Computed values

IrPdV14 [Pm-3m] / optB88-vdW (remark: doubtful: it includes the strain energy of another functional's geometry) / ΔE_mix vs. Im-3m V7Ir and Im-3m V7Pd: -2.767 meV per atom